First-principles data

compound	symmetry	case	theory	remark	result
Cr5Mo2	I4/mmm	-	WC	-	DOS within ~0.2 eV of E$_{F}$ 0.766 states/eV per atom
In2S2Se	R-3m	-	r²SCAN+D3(BJ)	-	C$_{13}$ 16.70 GPa; C$_{33}$ 37.83 GPa; C$_{44}$ 13.79 GPa; Voigt-Reuss-Hill Poisson ratio ν$_{VRH}$ 0.257
Ni$_{9}$AuSn$_{2}$	P4/mmm	on the lattice of Ni9InSn2	GGA-PBEsol	-	magnetic moment 0.14 μB/atom
Zn$_{3}$Mg$_{3}$Se$_{5}$Te	C2/m	-	r²SCAN	-	ρ 5.268 g/cm³; average nearest-neighbor distance ⟨d$_{NN}$⟩ 2.608 Å; unit cell dimension a 12.42 Å; b-axis lattice constant 5.477 Å; lattice parameter c 7.801 Å; conventional unit cell angle β 109.9 °
Cd$_{3}$ZnTe$_{2}$Se$_{2}$	Pm	P1 order with 58% unlike pairs	Stillinger-Weber (force field)	-	volume per atom 29.3 Å3/atom
Ta$_{3}$Si$_{4}$Ge$_{2}$	C2	on the lattice of V3Si4Ge2	r²SCAN	-	DOS within ~0.2 eV of E$_{F}$ 0.323 states/eV per atom
Zn$_{3}$S$_{2}$Te	P6$_{3}$mc	-	LDA	doubtful: it includes the strain energy of another functional's geometry	heat of formation -0.63 eV/atom
Ti$_{5}$In$_{4}$Ga	P4/mmm	-	PET-OMat-S (machine-learned potential)	without LO-TO splitting	highest Γ-point phonon frequency 243 1/cm